Q: What does PBE give for a sheet of Mo2SSe3 (+2% uniaxial strain in its plane, at right angles to a shortest lattice vector, other dimensions held)?
A: The total energy per atom referenced to zero strain is 4.239 meV/atom and the 2D uniaxial stress σ (positive in tension) is 2.111 N/m.